Computed values

- the gas-phase dissociative ionization e⁻ + C2F3I → CF2CI⁺ + F + 2 e⁻, parent molecule: trifluoroiodoethylene: ωB97M-V//ωB97X-D3(BJ) 0 K thermochemical limit for the reaction 13.76 eV
- free-electron attachment to vapor-phase AlCl2(OH2) releasing one chlorine atom and leaving AlCl(OH2)⁻ as a loosely bound adduct of its fragments: CCSD(T)//ωB97X-D3(BJ) (remark: not checked against measurements) 0 K thermochemical limit for the reaction 3.25 eV
- gas-phase EI fragmentation MoOBr4 + e⁻ → [MoOBr3]⁺ + Br + 2e⁻: PBE0-D3(BJ)//ωB97X-D3(BJ) (remark: not checked against measurements) 0 K thermochemical limit for the reaction 9.72 eV
- gas-phase dissociative electron attachment e⁻ + SiH2(OiPr) → SiH2⁻ + OiPr: r2SCAN-D4//ωB97X-D3(BJ) (remark: not checked against measurements) 0 K thermochemical limit for the reaction 2.54 eV
- gas-phase EI fragmentation MoF4Cl + e⁻ → [MoF4]⁺ + Cl + 2e⁻: r2SCAN-D4//ωB97X-D3(BJ) (remark: not checked against measurements) 0 K thermochemical limit for the reaction 12.20 eV
- the gas-phase dissociative ionization e⁻ + GaH2Me → GaHMe + H⁺ + 2 e⁻: PBE0-D3(BJ)//ωB97X-D3(BJ) (remark: not checked against measurements) 0 K thermochemical limit for the reaction 16.92 eV
- gas-phase ion-pair formation e⁻ + CoMe(CO)2 → CoMe(CO)⁻ + CO⁺ + e⁻: CCSD(T)//ωB97X-D3(BJ) (remark: not checked against measurements) 0 K thermochemical limit for the reaction 13.50 eV
- the gas-phase ion-pair formation e⁻ + InCp → In⁺ + Cp⁻ + e⁻: ωB97M-V//ωB97X-D3(BJ) (remark: not checked against measurements) 0 K thermochemical limit for the reaction 7.14 eV
- gas-phase dissociative electron attachment e⁻ + SiMe3(vinyl) → SiMe2(vinyl) + CH3⁻: ωB97M-V//ωB97X-D3(BJ) (remark: not checked against measurements) 0 K thermochemical limit for the reaction 3.89 eV
- the gas-phase dissociative electron attachment e⁻ + Al(EtCp)Me2 → AlMe2 + EtCp⁻: ωB97M-V//ωB97X-D3(BJ) (remark: not checked against measurements) 0 K thermochemical limit for the reaction 1.82 eV
- the gas-phase dissociative ionization e⁻ + AlMe(OMe) → Al(OMe) + CH3⁺ + 2 e⁻: ωB97M-V//ωB97X-D3(BJ) (remark: not checked against measurements) 0 K thermochemical limit for the reaction 10.98 eV
- gas-phase dissociative electron attachment e⁻ + LaCl2(SMe) → LaCl2 + SMe⁻: B2GP-PLYP-D3(BJ)//ωB97X-D3(BJ) (remark: not checked against measurements) 0 K thermochemical limit for the reaction 2.00 eV
- gas-phase ion-pair formation e⁻ + RuCpEt(CO) → RuCp(CO)⁺ + C2H5⁻ + e⁻: r2SCAN-D4//ωB97X-D3(BJ) (remark: not checked against measurements) 0 K thermochemical limit for the reaction 9.88 eV
- gas-phase dissociative ionization e⁻ + ZnCl2(NCMe) → ZnCl2 + MeCN⁺ + 2 e⁻, NCMe: acetonitrile: PBE0-D3(BJ)//ωB97X-D3(BJ) (remark: not checked against measurements) 0 K thermochemical limit for the reaction 12.41 eV
- loss of H⁻ from Ir(O)H on gas-phase electron attachment to leave neutral IrO: CCSD(T)//ωB97X-D3(BJ) (remark: not checked against measurements; some of this molecule's thresholds have a large triples correction; a ground state's spin is unsure) 0 K thermochemical limit for the reaction 2.41 eV
- gas-phase EI fragmentation NbFCl3 + e⁻ → [NbCl3]⁺ + F + 2e⁻: PBE0-D3(BJ)//ωB97X-D3(BJ) (remark: not checked against measurements) 0 K thermochemical limit for the reaction 13.49 eV
- gas-phase dissociative electron attachment e⁻ + Si(OEt) → Si + OEt⁻: B2GP-PLYP-D3(BJ)//ωB97X-D3(BJ) (remark: not checked against measurements) 0 K thermochemical limit for the reaction 2.94 eV
- gas-phase dissociative electron attachment e⁻ + HfCl3(OEt) → HfCl2(OEt)⁻ + Cl: PBE0-D3(BJ)//ωB97X-D3(BJ) (remark: not checked against measurements) 0 K thermochemical limit for the reaction 4.42 eV
- loss of F⁻ from TaH2F2 on gas-phase electron attachment to leave neutral TaH2F: PBE0-D3(BJ)//ωB97X-D3(BJ) (remark: not checked against measurements) 0 K thermochemical limit for the reaction 3.30 eV
- gas-phase DEA reaction C2Cl4 + e⁻ → CCl2CCl⁻ + Cl, parent molecule: tetrachloroethylene: PBE0-D3(BJ)//ωB97X-D3(BJ) (remark: not checked against measurements) 0 K thermochemical limit for the reaction 1.36 eV
- gas-phase EI fragmentation IrFCl2 + e⁻ → [IrFCl]⁺ + Cl + 2e⁻: CCSD(T)//ωB97X-D3(BJ) (remark: not checked against measurements) 0 K thermochemical limit for the reaction 12.63 eV
- formation of the C2H4⁺/Ir(C2H4)⁻ ion pair in electron collisions with free Ir(C2H4)2 molecules: ωB97M-V//ωB97X-D3(BJ) (remark: not checked against measurements; a ground state's spin is unsure; spin-contaminated) 0 K thermochemical limit for the reaction 11.98 eV
- the gas-phase dissociative electron attachment e⁻ + GeO(OH)2 → Ge(OH)2⁻ + O: B2GP-PLYP-D3(BJ)//ωB97X-D3(BJ) (remark: not checked against measurements) 0 K thermochemical limit for the reaction 3.46 eV
- dissociative electron capture by GeH(CF3) in the gas phase giving GeH + CF3⁻: PBE0-D3(BJ)//ωB97X-D3(BJ) (remark: not checked against measurements) 0 K thermochemical limit for the reaction 1.06 eV